When K3Cr2P3S12 in P21/c is calculated with PBE+U (remark: it relaxed far from the starting structure), the a-axis length is 10.071 Å, the lattice parameter b is 12.811 Å, the c-axis lattice parameter is 19.758 Å and the β is 113.74 deg.